Computed values

crystal & symmetry & system & experiment & method & remark & result \\
\hline
InGaSe2 & P-3m1 & sheet, 4 layers & - & PBEsol+D3(BJ) & - & electron affinity 4.83 eV \\
orthorhombic W$_{2}$MoSi$_{6}$ (tungsten molybdenum silicide) & C222, #21 & neutral Mo vacancy (V$_\text{Mo}$), 36 atoms per supercell, pure elements as reference & - & r²SCAN & doubtful: it includes the strain energy of another functional's geometry & defect formation enthalpy ΔH$_{f}$ 2.91 eV \\
monoclinic LiCuO (lithium copper oxide) & C2/m, #12 & neutral Cu vacancy (V$_\text{Cu}$) (5-fold site), 24 atoms per supercell, pure elements as reference & - & PBE & - & defect formation enthalpy ΔH$_{f}$ 0.38 eV \\
Cu & Fm-3m & - & density = 8.96 g/cm³ (cubic, 298 K) & PBE & doubtful & volumetric mass density 8.799 g/cm^3 \\